Simulation summary

| crystal | symmetry | case | method | remark | electron affinity [eV] |
|---|---|---|---|---|---|
| W₂SrO₆ | C2/m | (010) face, 17.6-Å-thick slab | LDA | - | 4.96 |
| zinc diphosphide | Pna2₁ | (100) face, 18.4-Å-thick slab | r²SCAN | - | 3.56 |
| δ-lithium aluminum oxide | - | (110) face, 6.9-Å-thick slab | PBEsol | - | 2.19 |
| ordered In₀.₅Al₀.₅Bi | I4̄2d | (110) face, 4.6-Å-thick slab | vdW-DF3-opt1 | - | 3.88 |
| InClBr₂ | P1 | two-dimensional crystal, 2-layer slab | HSE06+D3 | - | 4.00 |
| ordered ReS₀.₅Se₁.₅ | P1̄ | two-dimensional crystal, 3-layer slab | MS0 | - | 4.01 |
| K2AgAuTe2 | P-6m2 | (11-20) surface, 7.0 Å film | WC | - | 2.75 |
| Mo₂WS₅Te | - | V_S⁰ (site 5 of 5) in a sheet, supercell size: 27 atoms | HSE06 | doubtful | 4.00 |